First-principles data

crystal & space group & system & functional & remark & total magnetic moment per atom [Bohr magnetons per atom] & experiment \\
\hline
FePd & R-3m & (11-20) surface, 4.0 Å film & DFT (LDA) & - & 1.67 & - \\
B2 CoFe & Pm-3m & - & DFT-PBEsol & - & 2.26 & saturation moment per atom = 2.35 μB (CuZn type, 0 K, ordered state) \\
rutile O2V & P4_2/mnm & - & WC & - & 0.33 & - \\
CdMnTe3Zn(010) surface & Imm2 & 4.4 Å thick film & DFT (LDA) & - & 0.83 & - \\
CrGeTe2 & - & thin film exposing the (10-10) face, with a thickness of about 11 Å, orientation given in the ordered crystal's own axes & DFT-PBE & - & 1.00 & - \\
FeRu & - & thin film exposing the (110) face, roughly 8 Å in thickness, outermost Ru sites occupied by Ni & DFT (LDA) & - & 1.76 & - \\
Au & - & (311) film, about 12 Å thick, with Co for the outermost Au & DFT-PBE & - & 0.41 & - \\
TiCo & Pm-3m & - & DFT-r2SCAN & doubtful & 0.45 & - \\
L12 Fe3Ga(111) surface & Pm-3m & 8.3 Å thick film & DFT-PBEsol & - & 1.70 & - \\
BaSrZrRuO6 & Cm & - & DFT-PBE & - & 0.20 & - \\
bcc Fe & Im-3m & (001) surface, 9.9 Å film & r2SCAN+rVV10 & - & 2.77 & - \\
O8TaTiV2 & Pm & - & DFT-PBEsol & - & 0.25 & - \\
CoFe3NiPd & Amm2 & - & BLYP & - & 1.68 & - \\
Br2Ni & R-3m & 2D form, 1-layer-thick film & PBE+D3(BJ) & - & 0.67 & - \\
GdPd2P2 & I4/mmm & (100) surface, 8.2 Å film & DFT-r2SCAN & - & 1.45 & - \\
FeRbS2(001) surface & C2/c & 4.8 Å thick film & DFT-r2SCAN & - & 0.75 & - \\